| Crystal | Space group | Case | Functional | Result |
|---|---|---|---|---|
| orthorhombic Ga3AsSb2 | Imm2, #44 | biaxial ε_∥ = +2.4%, (001) plane | GGA-PBEsol | E_strained − E_unstrained 7.736 meV per atom; average in-plane normal stress (+ tensile, − compressive) 1.967 GPa |
| rhombohedral LiAgCl2 | R-3m, #166 | +1.6% uniaxial deformation along [1-100], cell otherwise fixed | GGA-PBEsol | E_strained − E_unstrained 0.619 meV per atom; stress along the uniaxial loading direction (positive for tension) 0.845 GPa |